DFT results

1. alpha-quartz O2Si, Mg_Si, net spin 1 μB at charge -1 and 0 μB at charge -2: r2SCAN + one-dimensional multiphonon theory with HSE06 coupling (remark: from an extrapolated curve; other routes probably dominate; such values missed their lab check badly, and real capture can be far faster) direct multiphonon hole capture cross-section at 300 K, charge state -2 1.5e-20 cm²
2. OH⁻-induced splitting of Ga(OH)2(H2O)-PH2 (GaP model cluster) at its Ga–P bond under aqueous conditions, 4 further explicit waters, etchant at 1 mol/L, hydrolysis: LC-ωPBE-D3(BJ)/SMD//B3LYP-D4 (remark: this method missed its lab check; includes the metal's uptake of water; the metal may hold too few waters) Gibbs free energy of association of the separated reactants into the reactant complex at 25 °C -50.7 kJ mol⁻¹, Gibbs energy of the intermediate relative to the separated reactants (with the bond broken and no new group other than water on the metal, 25 °C) 25.9 kJ/mol, Gibbs energy ΔG of the post-reactive complex relative to the reactants at infinite separation (25 °C) -58.3 kJ mol⁻¹
3. amorphous InGaZnO4 (cooled at 3 K/ps), Ga atom (bonded to 4 O at 1.82 to 1.88 Å), defect-free, quenched sample 7: LAK on r2SCAN geometries (remark: such values missed their lab check; a learned potential made the glass) ⁷¹Ga quadrupole coupling C_Q (eQV_zz/h) 23.9 MHz
4. substitutional Cl at the S site in a freestanding 2H-MoS2 monolayer under a tensile biaxial strain of 2%: HSE06 (remark: such values missed their lab check) (1+/0) CTL above the VBM 1.12 eV, (1+/0) CTL below the CBM 0.63 eV, charge-state transition energy E(+1/0) on the absolute vacuum scale -5.16 eV, (0/1-) CTL above the VBM 1.93 eV, (0/1-) CTL below the CBM -0.18 eV, charge-state transition energy E(0/-1) on the absolute vacuum scale -4.35 eV
5. the gas-phase dissociation IrCp(SMe2)⁻ → IrCp⁻ + Me2S: ωB97M-V//ωB97X-D3(BJ) (remark: not checked against measurements) dissociation energy D_0 1.55 eV
6. Al(N(CH3)3) adsorbate on Al3Sc(111) with mixed Al/Sc termination: rev-vdW-DF2 (remark: this method missed its lab check) formation energy (reference phases: Al(s), CH4(g), NH3(g), H2(g)) 1.62 eV
7. the gas-phase reaction SeH(NiPr2) → SeH(NHiPr) + propene: r2SCAN-D4//PBE0-D3(BJ) (remark: not checked against measurements) reaction enthalpy change, ΔH_rxn (298 K) 66.4 kJ mol⁻¹
8. electron-impact cracking of CrO2Cl(NH2) gas to CrO2(NH2)⁺ + Cl + 2e⁻: CCSD(T)//ωB97X-D3(BJ) (remark: not checked against measurements; some of this molecule's thresholds have a large triples correction) Eth (thermochemical, 0 K) 12.58 eV
9. atomic N adsorbed on Si0.5Ge0.5(100), with OH on each dimer's Si and H on its Ge, on alternate sides of the row, coverage 0.82 per nm²: HSE06-D3//r2SCAN+rVV10 (remark: not checked against measurements; the gap nearly closes, so it's sensitive to the cell and method; one random arrangement of the alloy; a bond of the surface opens) binding energy to the surface (negative if bound) -4.45 eV, Ead referenced to 0.5 N2 0.46 eV
10. clean Ru(0001), band of the antisymmetric Ru-N stretch of NH2 bonded to two Ru (one mode per cell) at the reacting site after the step NH3 → NH2* + H* (NH3 dissociates at a bond to H), 1.0 nm² cell: PBEsol (remark: the product may have lower forms) mean bond distance of the stretching bonds 2.089 Å
11. HF on fluorinated monoclinic HfO2(001) with F_br at 7.6 nm⁻², coverage 0.95 per nm², reacted: split into F (on Hf) and H (on O), 1 F-H bond opened: r2SCAN+rVV10 (remark: not checked against measurements; one of several forms of this termination; the surface is metastable, as it has a lower form) reactive adsorption energy E_ads vs. gas-phase adsorbate (more negative = stronger binding) -1.67 eV
12. Si (Fd-3m, No. 227), recoil event initiated on the silicon sublattice, bonded to 4 Si, 144-atom cell at 0 K, kicked about 3° off [211], 22° from pointing at a bonded neighbour, on a line that passes 0.9 Å from the Si atom 2.2 Å ahead, one trajectory after a recoil of 15.7 eV: r2SCAN molecular dynamics ΔE_pot at 37.19 fs (relative to the pristine crystal) 8.75 eV, ΔE_pot at 55.62 fs (relative to the pristine crystal) 11.47 eV, ΔE_pot at 83.08 fs (relative to the pristine crystal) 13.24 eV